Simulation summary

According to DFT-HSE06, oxygen vacancy in amorphous InGaZnO4 (cooling rate 270 K/ps) (sample #4, 168 atoms) (remark: a learned potential made the glass; not checked against measurements; corrected for the glass's own relaxation) has a macroscopic migration barrier, highest saddle on the easiest long-range path minus deepest-site energy, q = +2 of 1.81 eV.